crystal & space group & case & theory & remark & maximum zone-center phonon frequency (no LO-TO splitting) [cm-1] \\
\hline
HgSnSTe & P2/m & - & PET-OMAD-S (machine-learned potential) & without LO-TO splitting & 177 \\
tetragonal SiU3 & I4/mmm & initial structure: Fmmm & PET-OMat-S (machine-learned potential) & without LO-TO splitting & 286 \\
cubic F3HLi4 & Pm-3m & - & PET-MAD-S 1.6+D3(BJ) (machine-learned potential) & without LO-TO splitting & 997 \\
orthorhombic IrNiRh4Zr2 & Cmmm & - & MACE-MPA-0 (machine-learned potential) & without LO-TO splitting & 207 \\
half-Heusler GeIrNb & - & - & PET-OMat-S (machine-learned potential) & without LO-TO splitting & 220 \\
cubic Al4CdIr4Li3Rh4 & P-43m & - & SevenNet-0 (machine-learned potential) & without LO-TO splitting & 400 \\
tetragonal Al3As4BiIn2 & I-4m2 & - & PET-MAD-S 1.6 (machine-learned potential) & without LO-TO splitting & 361 \\
orthorhombic La3Pb4Pd4 & Immm & - & PET-OMAD-S (machine-learned potential) & doubtful: it relaxed to a cell whose proportions differ from the given one's by over 8%; without LO-TO splitting & 164 \\
tetragonal PdSb2U & P4/nmm & - & PET-OMat-S (machine-learned potential) & not the ground state; without LO-TO splitting & 164 \\
monoclinic CuO8Sb2Sr2 & C2/m & - & MACE-MPA-0 (machine-learned potential) & without LO-TO splitting & 762 \\
hexagonal GaPdSr & P-62m & - & r2SCAN meta-GGA & without LO-TO splitting & 168 \\
tetragonal NbNi2 & I4/mmm & - & HSE06 hybrid DFT & without LO-TO splitting & 256 \\
monoclinic Au4Ba3CdLi3 & Cm & - & PET-MAD-S 1.6 (machine-learned potential) & without LO-TO splitting & 328 \\
KTlCdSnTe4 & I222 & - & GGA-PBEsol & without LO-TO splitting & 185 \\
monoclinic C18H16S2 & P2_1/c & under 3 GPa & r²SCAN+D3(BJ) & without LO-TO splitting & 3238 \\
monoclinic Mg2PbS4Sn & P2/m & - & PET-OMat-S (machine-learned potential) & without LO-TO splitting & 260 \\
GeC & P3m1 & at 20 GPa & GGA-PBEsol & without LO-TO splitting & 869 \\
C4Br6 & C2/m & - & PET-MAD-S 1.6+D3(BJ) (machine-learned potential) & without LO-TO splitting & 2156 \\
trigonal AgMo2O8Sc & P-3m1 & - & PET-MAD-S 1.6+D3(BJ) (machine-learned potential) & without LO-TO splitting & 951 \\
MoPt4Ni3 & I4/mmm & - & PET-OMat-S (machine-learned potential) & without LO-TO splitting & 234 \\
cubic CuGaPtZn & F-43m & - & MACE-MPA-0 (machine-learned potential) & without LO-TO splitting & 164 \\
Ti6CuGa2 & P-62m & - & MACE-MPA-0 (machine-learned potential) & without LO-TO splitting & 232 \\
trigonal MnNi2 & P-3m1 & - & MEAM (force field) & not the ground state; doubtful; without LO-TO splitting & 299 \\
Nb2MoAl7Co & Cm & - & GGA-PBEsol & without LO-TO splitting & 398 \\